Calculated properties

Zn2Sb2O7 (C2/m), -1.2% uniaxial strain along [001] by revTPSS => calculated E_g (direct) 2.089 eV
H2 K1 O3 P1 S1 (Cm), +3% biaxial strain in the (001) plane, other dimensions held by GGA-PBEsol => calculated E_g (direct) 4.480 eV